{"formula": "hexagonal lanthanum(III) oxide", "case": "aluminum–nitrogen defect pair (AlLa–NO), defect charge -1, O site with CN = 4, host d(O–La) = 2.37–2.45 Å", "xc": "r2SCAN", "remark": "such values missed their lab check, which had only other elements", "La 3d binding energy shift relative to defect-free bulk in the initial-state approximation (single atom 2.7 Å from the defect centre) [eV]": -0.26, "initial-state chemical shift of the La 3d binding energy with respect to the defect-free host, averaged over 2 atoms located 3.1 Å from the center of the defect [eV]": -0.20, "initial-state chemical shift of the La 3d binding energy with respect to the defect-free host, averaged over 2 atoms located 3.8 Å from the center of the defect [eV]": -0.10, "La 3d binding energy shift relative to defect-free bulk in the initial-state approximation (single atom 3.9 Å from the defect centre) [eV]": 0.04, "initial-state chemical shift of the La 3d binding energy with respect to the defect-free host, averaged over 2 atoms located 5.7 Å from the center of the defect [eV]": -0.40}
{"formula": "rhombohedral LaAlO3", "sg": "R-3c", "case": "Ti on Al's site, charge +1", "xc": "r2SCAN", "remark": "such values missed their lab check, which had only other elements", "initial-state chemical shift of the La 3d binding energy with respect to the defect-free host, averaged over 8 atoms located 3.3 Å from the center of the defect [eV]": 0.15, "initial-state chemical shift of the Al 2p binding energy with respect to the defect-free host, averaged over 2 atoms located 3.8 Å from the center of the defect [eV]": 0.11}